{"formula": "H2O2-induced oxidation in water of the Al–P linkage in an AlCl2(H2O)–PH2 cluster representing AlP", "case": "3 additional explicit water molecules, 1 M etchant, stepwise oxidation", "xc": "r2SCAN-D4/SMD//B3LYP-D4", "remark": "this method missed its lab check; includes the metal's uptake of water; the metal may hold too few waters", "free energy of intermediate 3 with respect to the isolated reactants at 25 °C (bond not yet cleaved, metal bearing a new group other than water) [kJ mol⁻¹]": -61.2, "Gibbs energy of the fourth transition state relative to the separated reactants (P-O forms, Al-P breaks, O-O breaks and 2 H transfers, 25 °C) [kJ/mol]": -33.7, "ΔG of the product complex vs. separated reactants (25 °C) [kJ mol⁻¹]": -447.7}
{"formula": "the aqueous reaction S(O)2(OH)(OOH) + Si2H6 → H2SO4 + SiH2(OH)(SiH3)", "case": "undissociated molecules at 1 mol/L in pure water, no explicit solvent", "xc": "r2SCAN-D4/SMD//B3LYP-D4", "remark": "checked against only a few measurements", "Gibbs free energy of reaction at 25 °C [kJ mol⁻¹]": -415.6}
{"formula": "amorphous GaZnO_x (Ga/Zn = 1/5)", "case": "12 O atoms (those within 4 Å of the defect) at an O vacancy holding one H (charge -1; as H on metal; the missing O was bonded to 1 Ga and 3 Zn; nearest metals Zn at 1.6 Å, Zn at 2.2 Å, Zn at 2.2 Å, Ga at 2.3 Å and Zn at 3.3 Å)", "xc": "r²SCAN", "remark": "not checked against measurements; a learned potential made the glass; it may ionize in a larger cell; metals trap two of the electrons, and in HSE06 such forms are almost never as stable as charge +1; without the cell's charged background, about 0.2 eV higher per unit of positive charge", "average initial-state O 1s BE shift vs. the same atoms in the defect-free cell [eV]": -0.15}
{"formula": "additional rhodium atom in the amorphous TiSi2O6 matrix", "case": "in the +1 charge state, mean over the most stable site of each cell", "xc": "r²SCAN", "remark": "this method missed its lab check; a learned potential made the glass", "first-neighbour distance of the Rh atom [Å]": 2.12}
{"formula": "niobium (110) surface, bare before adsorption, with 1.1 × 10¹⁴ N atoms/cm² adsorbed", "case": "reaction N(g) → N(surface), periodic surface cell, 0.92 nm² in area", "xc": "r2SCAN+rVV10", "remark": "this method missed its lab check", "coverage-averaged reaction energy, 0 → this coverage [eV]": -7.99}
{"formula": "an O vacancy near the interface of SiO2 on Si0.75Ge0.25(001) strained to Si", "case": "0.9 Å into the Si0.75Ge0.25 from interface 1, total charge 0, reaction: among the atoms of Si-Si + NH3, a step that breaks N-H and forms Si-H", "xc": "r²SCAN", "remark": "one path at one site in one model; not checked against measurements", "initial-state energy relative to the isolated neutral site and gas-phase NH3 [eV]": -0.31, "ΔEFS vs. neutral site + NH3(g) [eV]": -0.72}
{"formula": "O vacancy near an interface of the ZrO2/SiO2/Si(001) stack", "case": "1.8 Å into the amorphous ZrO2 from interface 3, the second SiO2/ZrO2 interface, bonded to 3 zirconium atoms", "xc": "HSE06", "remark": "one site in one model; this method missed its lab check", "isotropic Zr-91 hyperfine coupling constant of the atom with the largest spin density, charge state +1 [MHz]": -135.6}
{"formula": "germanium", "case": "iridium at a substitutional site", "xc": "HSE06", "remark": "an unsure finite-size correction; unreliable, as a larger cell changes the relaxation energy greatly; this method missed its lab check on levels", "lattice reorganization energy λ (h⁺ capture, initial q = -1) [eV]": 0.30}
{"formula": "non-crystalline HfOF2", "case": "reaction Hf(acac)4* → Hf vacancy + Hf(acac)4(g) at a top Hf atom (originally bonded to 6 F), periodic surface cell, 1.39 nm² in area", "xc": "HSE06-D3(BJ)//r2SCAN+rVV10", "remark": "not checked against measurements; a state may be metastable; crowded by its periodic images; one site of one small amorphous model", "desorption energy (E_des) of the etch product [eV]": 3.05}
{"formula": "α-Al2O3 with a hydroxylated (0001) facet carrying terminal OH at 5.1 nm⁻² and bridged OH at 5.1 nm⁻²", "case": "C atom (in C9H24HfN3; bonded to 2 H, N and C; one of 3 alike) of the adsorbed product of the step O-H* + Hf(NEtMe)4 → O-Hf(NEtMe)3* + HNEtMe, coverage = 0.73/nm2", "xc": "HSE06 ΔSCF on r2SCAN+rVV10 geometries", "remark": "not checked against measurements; the product may have lower forms", "C 1s binding energy shift relative to C bonded to 2 H, N and C in gas-phase Hf(NEtMe)4 [eV]": -0.39}
{"formula": "conversion of surface-bound cyclo[CH2CH2CHCHCH2CHCHCH] to cyclo[CH2CHCHCH2CHCHCHCH] by O adatoms, with OH* as co-product, on Rh(100)", "xc": "RPBE//rev-vdW-DF2", "activation energy relative to the separately adsorbed reactants [eV]": 0.86}
{"formula": "amorphous InZnO_x (In/Zn = 5/1)", "case": "In atom (bonded to 6 O at 2.04 to 2.44 Å), melt-quench model no. 7, without defects", "xc": "r²SCAN", "remark": "such values missed their lab check, which had only other elements; a learned potential made the glass", "C_Q (e²qQ/h) of ¹¹⁵In [MHz]": -367, "quadrupolar asymmetry parameter ηQ": 0.61}
{"formula": "CO2* → CO* + O* step on Mo3Si(110) with Si termination and 17.0 O per nm² preadsorbed", "case": "slab area 1.35 × 10⁻¹⁴ cm² per cell", "xc": "harmonic transition-state theory on rev-vdW-DF2", "remark": "this method missed its lab check on clean surfaces' barriers; the layer has a lower arrangement that the search missed; the surface itself rearranges; counts from the reactant's rearranged layer; the top may be too high, as its layer is in a higher form than the reactant's; the search may have missed a lower arrangement of the layer; may include a further rebuilding of the surface", "log10 of the unblocked reaction probability per gas-surface encounter at 300 °C (no blocking by the layer)": -14.4}
{"formula": "cluster of 3 Re atoms on the bare TiC(100) surface", "case": "before reaction with the surface", "xc": "r2SCAN+rVV10", "remark": "this method missed its lab check", "relative energy of the upright or heaped isomer with respect to the flat-lying isomer [eV]": 2.46}
{"formula": "clean Si(001)-2×1, with its top layer of As", "case": "reaction Ga (adatom) + As (top layer) → Ga (top layer) + As (adatom) (an adatom's exchange into the top layer), 2.36 nm² cell", "xc": "HSE06-D3(BJ)//r2SCAN+rVV10", "remark": "not checked against measurements", "E_act [eV]": 1.64, "backward reaction barrier [eV]": 1.23}
{"formula": "monoclinic ZrO2", "sg": "P21/c", "case": "Al on Zr's site next to C on O's site, charge 0, spin 1/2, on the O site with 3 Zr at a mean 2.09 Å, about C1 symmetry, nucleus: O with 3 Zr at 2.10 to 2.19 Å, 2.76 Å from the atom with the most spin", "xc": "DD-PBE0 on HSE06 geometries", "remark": "this charge is never the stable one", "¹⁷O A_iso [MHz]": -13.5, "anisotropic ¹⁷O hyperfine coupling constant b (A∥ = a + 2b) [MHz]": -5.42, "¹⁷O NQCC [MHz]": 0.64, "Voronoi spin population of the atom [electrons]": 0.036}